Calculated properties

- free-standing (101) slab of polar orthorhombic (Pca21) Hf0.5Zr0.5O2 with 8 cation layers, polar axis c, Hf and Zr in alternate planes, with 1 NH3 taken up on each face per 37 Å² cell: one-shot HSE06 on r2SCAN+rVV10 orbitals and geometries (remark: this method missed its lab check; it may have no barrier to the lower form; sensitive to the arrangement of H; only metastable; the k-mesh can miss a band edge) bulk-referenced IP on the positive side of the polarization 6.29 eV, IP (bulk VBM, P⁻ surface) 8.18 eV